First-principles data

GGA-PBEsol gives La₂RhPdGe₄ (No. 38) (remark: without LO-TO splitting) a highest optical phonon frequency at Γ of 248 cm^-1.
HSE gives a neutral Nb vacancy in LuSi₂NbO₈ (No. 82) (48-atom cell, from the pure elements) (remark: doubtful: it includes the strain energy of another functional's geometry) a ΔEf of 18.74 eV.
SevenNet-0 (machine-learned potential) gives a neutral Ni-on-Sn antisite in Ni7Sn (Fm-3m) (32-atom cell, Sn-rich) a ΔEf of 0.54 eV.
PBEsol+SOC gives a neutral Li-on-Pb antisite in β-LiPb (Pm-3m) (32-atom cell, Pb-rich) (remark: doubtful: it includes the strain energy of another functional's geometry) a ΔEf of 0.56 eV.
LDA gives KAg₂VO₄ (No. 121) (remark: doubtful: it includes the strain energy of another functional's geometry) a heat of formation of -1.65 eV per atom.
vdW-DF2 gives a neutral As vacancy (site 5 of 5) in Ga₄Al₃P₂As₅ (No. 8) (42-atom cell) (remark: doubtful) a net spin magnetization integrated over the cell of 0.263 μ_B and a largest local spin magnetic moment μ_spin of 0.045 μ_B.
r²SCAN+SOC predicts that the (100) face of MgRh₂Zn₂ (No. 127) (13.8 Å film) has a workfunction of 4.29 eV.
PET-MAD-S 1.6 (machine-learned potential) gives Zr₂Pt₂Ga (No. 15) a VRH shear modulus G of 46.68 GPa, a Young's modulus E in the Hill approximation of 127.6 GPa, a Voigt-Reuss-Hill Poisson ratio ν_VRH of 0.367, an isotropic aggregate VP of 4.332 km/s, a polycrystalline shear wave velocity of 1.988 km/s and a θD from the mean sound velocity of 254.2 K.
r²SCAN predicts that CaNiSi₃ (No. 107) has a cell parameter a of 4.060 Å and a unit cell dimension c of 9.667 Å.
SOGGA predicts that the (110) surface of Nb4Mo3Cr (P4/mmm) (4.5 Å film) has a total magnetic moment per atom of 0.24 μB per atom.
r²SCAN predicts that BaMg₆Ag₂ (No. 123) (remark: doubtful: the k-mesh, or the interpolation on it, may be too coarse) has a cell parameter a of 4.672 Å and a unit cell dimension c of 10.24 Å.
SCAN+rVV10 gives neutral Rh on the Pt site in ScRhPtZn (No. 216) (32-atom cell, from the pure elements) (remark: doubtful: it includes the strain energy of another functional's geometry) a ΔEf of 0.38 eV.
HISS predicts that Pb substituting for Ga (site 3 of 4) in Ga4Al4NP7 (P1) (1 in 8) has a theoretical energy gap between occupied and unoccupied states of 0.000 eV.
PET-MAD-S 1.6 (machine-learned potential) gives ScPtIn₂ (No. 63) an average volume per atom of 20.7 A^3/atom.
r²SCAN gives the (100) face of CaMgSb (No. 139) (8.8 Å film) a surface energy σ of 0.84 J m⁻².
GGA-PBEsol predicts that a neutral Ti vacancy in SrCaTi₂O₆ (No. 121) (40-atom cell) has a theoretical largest energy gap near the Fermi level of 1.975 eV and a theoretical energy gap between occupied and unoccupied states of 0.000 eV.
GGA-PBEsol predicts that NbMoSi (Pnma) has a DOS near EF (about ±0.4 eV) of 0.679 states/eV per atom.
MACE-MPA-0 (machine-learned potential) predicts that a neutral Ta vacancy in ScTaAl₄ (No. 216) (24-atom cell, from the pure elements) has a ΔEf of 1.73 eV.
rev-vdW-DF2 gives W replacing Ta in TaPt₂Pd (No. 59) (1 in 8) a DOS near EF (about ±0.4 eV) of 0.493 states/eV per atom.
rVV10 predicts that Sn₂As₂Te₅ (No. 164) has a bulk modulus B0 of 40 GPa.
HSE predicts that In replacing Au (4-fold site) in Sr₂Au₃Al₄Sb (No. 115) (1 in 12) has a substitution energy of 0.56 eV.
LDA predicts that ZnTaNbN₄ (No. 74) (remark: doubtful: it includes the strain energy of another functional's geometry) has an excess enthalpy over a mechanical mixture of Fd3̄m ZnTa₂N₄ and Fd3̄m ZnNb₂N₄ of 0.638 meV atom⁻¹.
r²SCAN+SOC predicts that W replacing Hf in HfTiMoSi₆ (No. 3) (1 in 4) has a DOS near EF (about ±0.4 eV) of 0.276 states/eV per atom.
PET-OMat-S (machine-learned potential) predicts that InCuHfSe3 (P21/m) has a VRH shear modulus G of 18.60 GPa, a Young's modulus E in the Hill approximation of 47.21 GPa, a Voigt-Reuss-Hill Poisson ratio ν_VRH of 0.269, an isotropic aggregate VP of 2.979 km/s, a polycrystalline shear wave velocity of 1.674 km/s and a θD from the mean sound velocity of 190.3 K.
HISS gives S replacing O (site 1 of 2) in Ba₃MoO₆ (No. 148) (1 in 24) a theoretical largest energy gap near the Fermi level of 3.700 eV and a theoretical energy gap between occupied and unoccupied states of 3.700 eV.
PET-OMat-S (machine-learned potential) gives Co3PdZr2Si4 (C222) a bulk modulus B0 of 169 GPa.
r²SCAN predicts that Sn replacing Zn in cubic zinc telluride (1 in 16) has a substitution energy of 1.93 eV.
HSE gives a (110) slab of Nb₃Au₂ (about 10 Å thick, with Ta for the outermost Nb) a theoretical energy band gap of 0.00 eV.
LDA predicts that Sb replacing Se in MgAl₂Se₄ (No. 121) (1 in 20) (remark: doubtful) has a theoretical largest energy gap near the Fermi level of 0.721 eV.
r²SCAN+SOC gives Y replacing Mo (12-fold site) in Mo₃B₂ (No. 127) (8.33% Y) a DOS near EF (about ±0.4 eV) of 0.498 states/eV per atom.
r²SCAN-L predicts that the neutral O self-interstitial in SrRhCoO₆ (No. 149) (27-atom cell) has a DOS near EF (about ±0.4 eV) of 0.491 states/eV per atom, a near-EF spin polarization of -27.19 %, a net spin magnetization integrated over the cell of 9.847 μ_B and a largest local spin magnetic moment μ_spin of 1.069 μ_B.
GGA-PBEsol gives the (010) face of Ba₂In (No. 62) (11.7 Å film) a surface energy σ of 0.46 J m⁻².